{"compound": "amorphous InGaZnO4", "system": "O atom (bonded to 2 In, 1 Ga and 1 Zn; 3.54 Å from the defect) at interstitial H (charge -1; as H on metal; nearest metals Ga at 1.7 Å, Zn at 1.7 Å, Zn at 2.8 Å, Ga at 3.1 Å and Zn at 3.2 Å)", "method": "DFT-r2SCAN", "remark": "such values missed their lab check; a learned potential made the glass; usually not the lowest form at this charge", "¹⁷O quadrupole coupling constant (C_Q) [MHz]": 3.01, "η (EFG)": 0.79}
{"compound": "amorphous In-Ga-Zn oxide (In:Ga:Zn = 1:1:2)", "system": "O atom (neighbours Ga at 1.80 Å (which has 4 O), Ga at 1.86 Å (4 O), Zn at 1.96 Å (4 O); 3.42 Å from the defect) at interstitial H (charge -1; as H on metal; nearest metals Zn at 1.7 Å, Zn at 1.8 Å, Ga at 2.2 Å, Zn at 2.9 Å and Zn at 3.1 Å)", "method": "DFT-r2SCAN", "remark": "such values missed their lab check; a learned potential made the glass; usually not the lowest form at this charge; includes a lasting rearrangement of the glass", "¹⁷O quadrupole coupling constant (C_Q) [MHz]": 4.34, "η (EFG)": 0.87}
{"compound": "Si(CH3)2(OH) adsorbate on Mo(110)", "method": "r2SCAN+rVV10//rev-vdW-DF2", "remark": "the same calculation in rev-vdW-DF2 missed its lab check", "formation energy (gas-phase reference states: CH4, SiH4, H2O, H2) [eV]": -2.11}
{"compound": "amorphous In-Ga-Zn oxide (In:Ga:Zn = 3:1:1)", "system": "In atom (bonded to 4 O; to 5 O without the defect; 2.77 Å from the defect) at interstitial H (charge -1; as H on metal; nearest metals In at 1.8 Å, In at 2.2 Å, Ga at 2.6 Å, In at 2.8 Å and In at 3.4 Å)", "method": "HSE06 on r2SCAN geometries", "remark": "such values missed their lab check, which had only other elements; a learned potential made the glass; usually not the lowest form at this charge; includes a lasting rearrangement of the glass", "¹¹⁵In quadrupolar coupling constant C_Q [MHz]": 168}
{"compound": "C9H7NO in an aqueous medium", "system": "singlet, protonated at phenolic O; ligand, in any protonation state: 8-hydroxyquinolinate", "method": "ωB97M-V/SMD//B3LYP-D4 with 12 explicit outer waters", "average net IAO charge on all outer waters combined [e]": -0.10}
{"compound": "aqueous cleavage of the Si-O bond of SiF3-OSi(CH3)3 (a cluster model of a silylated oxide or low-k film) by water (helped by H3PO4)", "system": "extra explicit waters: 3, etchant: 1 M, mechanism: associative", "method": "r2SCAN-D4/SMD//B3LYP-D4", "remark": "this method missed its lab check; in ωB97M-V/SMD it lies below a neighboring minimum, so is no barrier from that side", "free energy of the hydrogen-transfer transition state TS2 with respect to the isolated reactants at 25 °C [kJ/mol]": 15.1}
{"compound": "monoclinic (P21/c) Hf0.5Zr0.5O2 with V on 12.5% of the cation sites and compensating vacancies on 3.12% of the cation sites", "system": "stress-free, one quasi-random Zr14Hf13V4O64 cell", "method": "r2SCAN+rVV10", "mean net Bader charge of V [e]": 2.33, "mean net Bader charge of Hf [e]": 2.72, "mean net Bader charge of Zr [e]": 2.68, "mean net Bader charge of O [e]": -1.28}
{"compound": "polar Pca2₁ HfO2 containing In on 12.5% of cation sites together with compensating O-site vacancies on 3.12% of O sites", "system": "fully relaxed, one Hf28In4O62 SQS, lowest unconstrained polarization switching pathway found for 32 f.u.", "method": "r2SCAN+rVV10", "remark": "not checked against measurements; the saddle is unconfirmed; may be too low", "barrier height for polarization switching [meV per formula unit]": 42.9}
{"compound": "polar Pca2₁ Hf0.5Zr0.5O2 containing Ga on 6.25% of cation sites together with compensating O-site vacancies on 1.56% of O sites", "system": "(001) film with εxx = εyy = 0% in the film plane, one quasirandom Hf15Zr15Ga2O63 supercell, monodomain, index 1 for the long axis, index 3 for the polarization direction relative to fluorite", "method": "DFT-r2SCAN", "remark": "not checked against measurements", "piezoelectric constant e33 [C/m2]": -1.13, "piezoelectric constant e31 [C/m2]": -1.85, "piezoelectric constant e32 [C/m2]": -1.60, "piezoelectric constant e15 [C/m2]": -0.30, "piezoelectric constant e24 [C/m2]": 0.87}
{"compound": "clean W(110)", "system": "surface W atom (bonded to H and 10 W; level with the adsorbate-free surface's top heavy atom; one of 2 alike) beside reacted HexSH (split into C6H13S (on W) and H (on W)), adsorbed at a surface density of 0.88 × 10¹⁴ per cm²", "method": "r2SCAN ΔSCF on r2SCAN+rVV10 geometries", "remark": "its lab check passed, but had no case like this; other products may be lower", "W 4f7/2 XPS peak position on a Fermi-referenced binding-energy scale calibrated with one measured line [eV]": 31.20, "EB(W 4f7/2) − EB(substrate W 4f7/2) [eV]": -0.20, "initial-state term of ΔEB(W 4f7/2) relative to the substrate line [eV]": -0.06, "final-state (screening) contribution to the W 4f7/2 binding energy shift from the substrate line [eV]": -0.14}
{"compound": "amorphous In-Ga-Zn-O (In:Ga:Zn = 3:1:2)", "system": "Zn atom (bonded to 4 O; 3.19 Å from the defect) at interstitial H (charge -1; as a hydroxyl; nearest metals Zn at 2.3 Å, Ga at 2.4 Å, Zn at 2.7 Å, In at 2.8 Å and Ga at 2.8 Å)", "method": "DFT-r2SCAN", "remark": "such values missed their lab check; a learned potential made the glass; it may ionize in a larger cell; metals trap two of the electrons, and in HSE06 such forms are almost never as stable as charge +1; includes a lasting rearrangement of the glass; the sign means little, as η is near 1", "⁶⁷Zn quadrupole coupling constant (C_Q) [MHz]": 20.6, "η (EFG)": 0.98}
{"compound": "m-HfO2", "system": "lanthanum substituting for hafnium, defect charge -1, conc. 1E20 cm-3, w/o free-carrier scattering, directional avg.", "method": "PBEsol (partly with r2SCAN force constants) + T-matrix and Boltzmann transport", "remark": "the same calculation in r2SCAN missed its lab check on dopants that give free carriers; the defect's scattering is probably a little low; the host's anharmonic force constants fit less well than usual", "LTC at room temperature with the defect modelled solely by changes in interatomic force constants [W/(m K)]": 10.9}
{"compound": "gaseous AlCl(NSi2H6)", "system": "name: chloro(disilylamido)aluminium", "method": "ωB97M-V//ωB97X-D3(BJ)", "remark": "not checked against measurements", "adiabatic electron affinity Eea [eV]": 2.32}
{"compound": "alpha-quartz SiO2", "space_group": "P3221", "system": "P on Si's site, charge 0, spin 1/2, about C2 symmetry, nucleus: P with 4 O at 1.59 to 1.67 Å, part of the defect and with the most spin", "method": "r2SCAN on HSE06 geometries", "remark": "this charge is never the stable one", "net spin within the atom's Voronoi cell [electrons]": 0.530}
{"compound": "the reaction CHCHCHC* + O* → CCHCHC* + OH* on Ru(0001)", "method": "harmonic transition-state theory on optB88-vdW//rev-vdW-DF2", "remark": "the same calculation in rev-vdW-DF2 missed its lab check on barriers", "log10 of the forward rate constant in s⁻¹ at 200 °C, per site at unit coverages": -2.0, "log10 of the forward rate constant in s⁻¹ at 300 °C, per site at unit coverages": 0.7, "log10 of the forward rate constant in s⁻¹ at 400 °C, per site at unit coverages": 2.6, "log10(k_rev/s⁻¹) at 300 °C, per site at unit coverages": 4.5}
{"compound": "product complex of the gas-phase protolysis Pt(acac)2 + HI → Pt(acac)I + Hacac", "system": "singlet; Hacac: acetylacetone (enol), acac: acetylacetonate", "method": "ωB97X-D3(BJ)", "r(H–O) for the bond made in the reaction [angstrom]": 0.99, "Mayer bond index of the H-O bond that the reaction creates": 0.91}
{"compound": "SiH2(OH)-Si(SiH3)(GeH3)2 + HF reaction in water (Si-Si cleavage, SiGe cluster model)", "system": "extra explicit waters: 3, etchant: 1 M, mechanism: associative", "method": "r2SCAN-D4/SMD//B3LYP-D4", "remark": "this method missed its lab check; the change with temperature is unreliable", "log₁₀(k_TST/s⁻¹) per bond (80 °C, [etchant] = 1 M)": 2.1}
{"compound": "CH3CO* dissociation into CH3* and CO* on Ni(111)", "method": "rev-vdW-DF2", "d(C–C) at the saddle point for the bond being cleaved [angstrom]": 1.86, "rigid-slab imaginary frequency at the first-order saddle point, given as a positive number [cm^-1]": 436, "total net Bader charge of the adsorbed species in the TS geometry [e]": -0.44, "zero-point energy correction to the forward activation energy [eV]": -0.07}
{"compound": "N on O's site in amorphous Ga-Zn oxide (Ga:Zn = 1:5)", "system": "at an O site originally bonded to Ga at 1.80 Å, Ga at 1.82 Å, Zn at 1.96 Å, Fermi level at the conduction band minimum, against ½N2 and ½O2", "method": "HISS", "remark": "a learned potential made the glass; not checked against measurements, and a related check on crystals missed; one site in one model; includes a lasting rearrangement of the glass", "E^f (q = +1) [eV]": 7.02}
{"compound": "Si(111), with one OH on each top Si atom", "system": "Si atom (in C3H9Si; bonded to 3 C, and to O of the surface) of the adsorbed product of the step O-H* + SiMe3(NMe2) → O-SiMe3* + HNMe2, coverage 0.87 per nm²", "method": "HSE06 ΔSCF on r2SCAN+rVV10 geometries", "remark": "its lab check passed, but had no case like this; an idealized termination; the product may have lower forms", "Si 2p3/2 BE (vs. E_vac of the adsorbate-free surface, one-point calibration to experiment) [eV]": 105.36, "EB(Si 2p3/2) − EB(substrate Si 2p3/2) [eV]": 1.57}
{"compound": "clean Cu(111)", "system": "one impact of a neutral 15 eV Ar atom, incident along the normal, on a line that passes 0.71 Å from Cu at the top and 1.90 Å from Cu at the top, slab at 0 K", "method": "r2SCAN molecular dynamics", "remark": "not checked against measurements; one trajectory, not a mean", "N_broken (slab bonds, final)": 0.00}
{"compound": "gaseous CuCp(PF3)", "system": "name: (cyclopentadienyl)(trifluorophosphine)copper", "method": "binary-encounter-Bethe (BEB) theory on Hartree-Fock orbitals with an ωB97M-V threshold", "remark": "not checked against measurements; Hartree-Fock's electronic state may differ from DFT's", "rate coefficient for ionization by electron impact (Maxwell–Boltzmann distribution, k_BT_e = 2 eV) [m³/s]": 7.5e-16, "rate coefficient for ionization by electron impact (Maxwell–Boltzmann distribution, k_BT_e = 3 eV) [m³/s]": 4.3e-15, "rate coefficient for ionization by electron impact (Maxwell–Boltzmann distribution, k_BT_e = 5 eV) [m³/s]": 2.2e-14, "rate coefficient for ionization by electron impact (Maxwell–Boltzmann distribution, k_BT_e = 10 eV) [m³/s]": 1.1e-13}
{"compound": "an O vacancy near the interface of Al2O3 on GaN(0001)", "system": "2.9 Å into the amorphous Al2O3 from interface 2, the N face, (000-1), of GaN against Al2O3, at a site bonded to 3 Al", "method": "DFT-HSE06", "remark": "one site in one model; includes a wider rearrangement of the stack; a lower structure may be missing; this method missed its lab check; includes rebonding", "configuration coordinate displacement ΔQ for the +2/0 transition [amu^½ Å]": 17.2}
{"compound": "SiCl3⁻ formation from Si(SiCl3)Cl by gas-phase DEA with loss of neutral SiCl", "method": "r2SCAN-D4//ωB97X-D3(BJ)", "remark": "not checked against measurements", "minimum energy thermochemically required for the reaction at 0 K [eV]": -0.35}
{"compound": "gas-phase electron-impact dissociative ionization e + W(CO)5(PH3) → W(CO)5⁺ + PH3 + 2e", "method": "PBE0-D3(BJ)//ωB97X-D3(BJ)", "remark": "not checked against measurements", "minimum energy thermochemically required for the reaction at 0 K [eV]": 10.09}
{"compound": "Cl-substituted rutile SnO2(110) (initially bare, 3.1 O/nm² replaced, 2 Cl per O)", "system": "reaction O(surface) + Cl2(g) → 2 Cl(surface) + 1/2 O2(g), surface area of 1.29 nm² per cell", "method": "RPBE//r2SCAN+rVV10", "remark": "not checked against measurements; sensitive to the slab's thickness", "mean differential reaction energy over the range from zero to this coverage [eV]": -0.56}
{"compound": "β-ZrF4(100)", "system": "reaction Zr(HCOO)* + F* + HCOOH(g) → Zr(HCOO)2* + HF(g) at a top Zr atom (originally bonded to 6 F), 1.54 nm² cell", "method": "ωB97M-V//r2SCAN+rVV10", "remark": "not checked against measurements", "reaction energy ΔE for taking up the ligand [eV]": -0.10}
{"compound": "wurtzite ZnO", "space_group": "P63mc", "system": "Sn on Zn's site, charge +1, spin 1/2, about C3v symmetry, nucleus: Zn with 4 O at 1.94 to 2.05 Å, 3.29 Å from the atom with the most spin, mean of 3 alike", "method": "DFT-HSE06", "remark": "probably depends on the cell's size; the isotropic part lacks core polarization", "isotropic hyperfine coupling constant of ⁶⁷Zn [MHz]": 16.0, "axial component (A∥ − A_iso)/2 of the ⁶⁷Zn hyperfine tensor [MHz]": 0.27}
{"compound": "isolated H⁰–B⁰ atom pair", "system": "most stable electronic state found", "method": "scalar-relativistic r2SCAN", "highest occupied orbital eigenvalue εH at 0.25 Å [eV]": -6.52, "highest occupied orbital eigenvalue εH at 0.3 Å [eV]": -6.33, "highest occupied orbital eigenvalue εH at 0.35 Å [eV]": -6.11, "highest occupied orbital eigenvalue εH at 0.4 Å [eV]": -5.91, "highest occupied orbital eigenvalue εH at 0.45 Å [eV]": -5.76, "highest occupied orbital eigenvalue εH at 0.5 Å [eV]": -5.63}
{"compound": "[Al(H2O)6]³⁺ + C2H4NO2⁻ ⇌ [Al(C2H5NO2)(OH)(H2O)4]²⁺ + H2O in water", "system": "ligand, in any protonation state: glycinate", "method": "ωB97M-V/C-PCM//B3LYP-D4 with no outer waters", "remark": "the same calculation in ωB97M-V/SMD missed its lab check", "log stability constant (log₁₀ K) at 25 °C": 29.6}
{"compound": "clean Ir(111)", "system": "C atom (bonded to H and 2 C, and to Ir of the surface; one of 2 alike) of intact adsorbed Pt(MeCp)Me3, adsorbed at a surface density of 0.98 × 10¹⁴ per cm²", "method": "RPBE ΔSCF on r2SCAN+rVV10 geometries", "remark": "its lab check passed, but had no case like this", "C 1s XPS peak position on a Fermi-referenced binding-energy scale calibrated with one measured line [eV]": 283.96}
{"compound": "w-GaN:B with B at 4.17% of cation sites", "system": "(0001) film, equibiaxial strain +2%, one SQS realization (Ga46B2N48), lowest unconstrained path found for polarization switching in 48 f.u.", "method": "r2SCAN+rVV10", "remark": "not checked against measurements", "barrier height for polarization switching [meV per formula unit]": 105.6}